Simulation summary

crystal	method	remark	base-10 logarithm of the reactive sticking coefficient at 300 °C
HCN(a) → CN(a) + H(a) on Ti5Si3(0001)-Si/Ti	harmonic transition-state theory on RPBE//rev-vdW-DF2	the program warned about an electronic state	0.0